compound  case  theory  remark  result
substrate-free HfO2 film 3 cation layers thick, cut parallel to the (001) plane of the monoclinic P21/c crystal  clean surface  LDA on r2SCAN+rVV10 geometries  not checked against measurements; it may have no barrier to the lower form; only metastable  E_surf (mean of both faces) 2.16 J m⁻²; energy difference E − Em (m: bulk monoclinic P21/c phase) 1184.9 meV per cation; magnitude of the vacuum potential step across the slab 0.25 eV
free-standing (112) slab of tetragonal (P42/nmc) ZrO2 with 8 cation layers  indexed using lattice parameters 3.6, 3.6 and 5.2 Å, applied biaxial strain of +1.5%, nothing adsorbed  LDA on r2SCAN+rVV10 geometries  not checked against measurements; it may have no barrier to the lower form; only metastable  E_surf (mean of both faces, relative to the equally strained crystal) 1.82 J m⁻²; energy with respect to strain-free monoclinic bulk (P21/c) 627.3 meV per cation; magnitude of the vacuum potential step across the slab 0.00 eV
substrate-free Hf0.5Zr0.5O2 film 5 cation layers thick, cut parallel to the (111) plane of the monoclinic P21/c crystal  Hf and Zr on alternate atomic planes, top and bottom surfaces each with 1 × (2 Cl in place of one O) per 49 Å² cell  PBEsol on r2SCAN+rVV10 geometries  not checked against measurements  E_surf (mean of both faces, relative to the crystal and free HCl and H2O at 0 K) 0.86 J m⁻²; formation energy relative to bulk monoclinic P21/c and gas-phase HCl and H2O at 0 K 264.4 meV per cation; formation energy of the Cl-substituted slab from the clean slab and HCl with loss of H2O, per O replaced by 2 Cl (negative if favourable) -1.451 eV; magnitude of the vacuum potential step across the slab 0.01 eV
freestanding (001)-oriented rutile TiO2 (P42/mnm) film 5 cation layers thick  clean surface  HSE06 on r2SCAN+rVV10 geometries  not checked against measurements  E_surf (mean of both faces) 1.75 J m⁻²; magnitude of the vacuum potential step across the slab 0.00 eV